Calculated properties

* La₂Ni₃Si₅ (Ibam, orthorhombic): r²SCAN permittivity at 633 nm (ε1) 4.0, permittivity at 633 nm (ε2) 19